[r2SCAN+U] trigonal NaCeSnCl₆ [P-31c]: volume = 29.5 Å³/atom